{"compound": "HfSnVTe6", "space_group": "#156", "method": "PBE+D3(BJ)", "crystal density [g/cm3]": 7.380, "mean nearest-neighbor separation [Å]": 2.839, "unit cell dimension a [Å]": 3.905, "c lattice constant [Å]": 18.97, "average Sn-site bond length (6 nearest neighbors) [Å]": 2.913}